{"formula": "m-ZrO2", "case": "Rh_{Zr}, charge 0, spin 1/2, about C1 symmetry, nucleus: Zr with 7 O at 2.06 to 2.28 Å, 3.41 Å from the atom with the most spin", "xc": "PBEsol on HSE06 geometries", "remark": "hardly checked against measurements for such a metal; the isotropic part lacks core polarization", "anisotropic component (A∥ − A_iso)/2 of the ⁹¹Zr hyperfine tensor [MHz]": -1.11}